In the lab, GaN (P63mc) shows an ionisation energy of 7.5 eV (p-type; sum of electron affinity and band gap). LDA predicts that a (110)-oriented surface of cubic GaN (t_film = 11.1 Å) has an ionization energy of 5.9 eV.
GGA-PBE predicts that NbSb5O6 (No. 139) has a density of states within about 0.4 eV of the Fermi energy of 0.244 states/eV per atom.
GGA-PBE gives TiInAs2 (No. 156) a density of states within about 0.2 eV of the Fermi energy of 0.686 states/eV per atom and a maximum atom-resolved spin moment of 0.583 Bohr magnetons.
MACE-MPA-0 (machine-learned potential) predicts that a (100)-oriented surface of ZnPtZr4 (No. 12) (t_film = 21.4 Å) has a surface energy per unit area of 1.9 J/m^2.
GGA-PBE predicts that a (010)-oriented surface of BaNCSCl (No. 11) (t_film = 11.4 Å) has an electron affinity (EA) of 1.6 eV.
HSEsol gives AsPV2O8 (Amm2) (remark: doubtful: the step to a band edge, which was taken from another method's bands, may not hold here) a theoretical VBM–CBM gap of 2.8 eV.
GGA-PBEsol predicts that Pb2Sn2P2BrCl (No. 10) has a bulk modulus B of 47 GPa.
GGA-PBE predicts that a film with its surfaces parallel to the (010) planes of WNbSi4 (film thickness ca. 12 Å, Miller indices {001} in the underlying tetragonal lattice, Al substitution at the outermost Si positions) has a density of states within about 0.2 eV of the Fermi energy of 0.539 states/eV per atom.